Sr$_2$FeNbO$_6$(010) surface (P2$_1$/c, no. 14) (t$_{film}$ = 11.1 Å) was studied in DFT-r2SCAN (remark: not the ground state), where its ionization energy equals 5.24 eV.

Within PBEsol+D3(BJ)+U+SOC, NaGdSe$_2$(11$\bar{2}$0) surface (R$\bar{3}$m, no. 166) (t$_{film}$ = 4.1 Å) is found to have an ionization energy of 5.39 eV.

Within DFT (LDA), Mg$_2$C$_3$(100) surface (Pnnm, no. 58) (t$_{film}$ = 13.2 Å) is found to have an ionization energy of 4.73 eV.

Within HSE12, the (110) surface of PbSe2 (Pa-3) (5.1 Å film) is found to have an ionization energy of 5.25 eV.

Within DFT-HSE06, Be$_2$Zn$_3$SSe$_4$(100) surface (I$\bar{4}$m2, no. 119) (t$_{film}$ = 5.7 Å) is found to have an ionization energy of 6.13 eV.

An isolated sheet of SnGe$_5$S$_4$Se$_8$ was studied in r2SCAN+D3(BJ), where its ionization energy equals 5.99 eV.

SnGe$_5$(010) surface (P2$_1$/m, no. 11) (hydrogen-terminated film, 8.2 Å thick) was studied in DFT-r2SCAN, where its ionization energy equals 4.56 eV.

Within HISS+SOC, InAlAsSb(11$\bar{2}$0) surface (P3m1, no. 156) (t$_{film}$ = 10.8 Å) is found to have an ionization energy of 5.27 eV.

Within DFT-r2SCAN, a film with its surfaces parallel to the (010) planes of Ag$_3$MnF$_7$ (ca. 11 Å thick, in the ordered crystal's own setting) is found to have an ionization energy of 6.15 eV.

Y$_6$NiBr$_{10}$(001) surface (P$\bar{1}$, no. 2) (t$_{film}$ = 8.3 Å) was studied in HISS, where its ionization energy equals 4.30 eV.

Within r2SCAN+SOC, the (001) surface of SiSn (Fmmm) (21.9 Å film, hydrogen-capped) is found to have an ionization energy of 4.05 eV.

Within DFT-r2SCAN, RbGeVCl$_6$(11$\bar{2}$0) surface (P312, no. 149) (t$_{film}$ = 9.8 Å) (remark: doubtful: the cell isn't fully relaxed) is found to have an ionization energy of 5.94 eV.

Within DFT-HSE06, the (0 1 0) surface of yttrium aluminum chloride Y4AlCl5 (C2/m, no. 12) (3.7 Å film) is found to have an ionization energy of 3.17 eV.

A film with its surfaces parallel to the (001) planes of AgCl (thickness ~8 Å, Na replacing the outermost Ag atoms) was studied in DFT-HSE06, where its ionization energy equals 5.67 eV.

Na$_2$Li$_2$SrP$_2$(11$\bar{2}$0) surface (R$\bar{3}$m, no. 166) (t$_{film}$ = 11.1 Å) was studied in HSE12s, where its ionization energy equals 3.85 eV.

Within DFT-PBEsol, CuGaOS(001) surface (P2$_1$/c, no. 14) (t$_{film}$ = 8.8 Å) is found to have an ionization energy of 5.21 eV.

Within HISS, BaNb$_2$O$_6$(110) surface (C2/m, no. 12) (t$_{film}$ = 10.8 Å) is found to have an ionization energy of 8.26 eV.

Within DFT-r2SCAN, the (010) surface of Li2TaO3 (C2/m) (4.4 Å film) is found to have an ionization energy of 4.83 eV.

α-Zr$_2$N$_2$S(11$\bar{2}$0) surface (t$_{film}$ = 5.4 Å) was studied in HSE03, where its ionization energy equals 4.44 eV.

CsHg$_2$GaTe$_4$(001) surface (I222, no. 23) (t$_{film}$ = 4.7 Å) was studied in PBEsol+D3, where its ionization energy equals 5.13 eV.

Within DFT (LDA), the neutral point defect V$_{\mathrm{Rh}}$ in a sheet of RhPoBr (36-atom simulation cell) is found to have an ionization energy of 5.12 eV.

NaLiBe$_2$P$_2$(11$\bar{2}$0) surface (P$\bar{3}$m1, no. 164) (t$_{film}$ = 5.5 Å) was studied in DFT-r2SCAN, where its ionization energy equals 4.81 eV.

Within DFT-r2SCAN, the point defect N$_{\mathrm{O}}$ in a sheet of CrOCl (with 12.5% nitrogen) (remark: doubtful) is found to have an ionization energy of 6.55 eV.

Cr$_4$SnS$_8$(001) surface (F$\bar{4}$3m, no. 216) (t$_{film}$ = 10.0 Å) was studied in DFT-r2SCAN, where its ionization energy equals 5.55 eV.

Within DFT-HSE06, Mg$_2$Zn$_3$Te$_5$(100) surface (I$\bar{4}$m2, no. 119) (t$_{film}$ = 4.4 Å) is found to have an ionization energy of 6.11 eV.

Rb$_2$NbO$_3$F(100) surface (I4mm, no. 107) (t$_{film}$ = 10.0 Å) was studied in GAM, where its ionization energy equals 3.44 eV.

Cs$_2$MoO$_2$S$_2$(001) surface (C2/c, no. 15) (t$_{film}$ = 4.4 Å) was studied in DFT (LDA), where its ionization energy equals 5.47 eV.

Within SOGGA, Tl$_2$Cu$_2$SnSe$_4$(110) surface (Fmm2, no. 42) (t$_{film}$ = 12.0 Å) is found to have an ionization energy of 5.08 eV.

Cs$_2$AuH$_5$(100) surface (I4mm, no. 107) (t$_{film}$ = 9.3 Å) was studied in DFT-r2SCAN, where its ionization energy equals 3.20 eV.

Within DFT-PBEsol, the (100) surface of RaI4 (P-1) (11.6 Å film) is found to have an ionization energy of 5.76 eV.

Within HSEsol, Al$_2$O$_3$(010) surface (C2/c, no. 15) (t$_{film}$ = 11.5 Å) is found to have an ionization energy of 8.28 eV.

The (001) surface of BiGaO3 (Pcca) (9.9 Å film) was studied in DFT-HSE06, where its ionization energy equals 5.15 eV.